low-cristobalite SiO2 (101) facet terminated by single silanols at 4.9/nm², O atom (in C9H24N3O3Zr; bonded to O and C; accepting 2 H bonds from O) of the adsorbed product of the step O-Zr(NEtMe)3* + O3 → O-Zr(NEtMe)2(NMeCHMe-OOOH)* (earlier: Zr(NEtMe)4 binds at O-H and loses NEtMe as HNEtMe), adsorbed at an areal density of 0.61/nm²
functional: r2SCAN ΔSCF on r2SCAN+rVV10 geometries
remark: not checked against measurements; the product may have lower forms
initial-state part of the O 1s XPS chemical shift relative to oxygen bonded to one neighboring oxygen in O3 vapor: -0.93 eV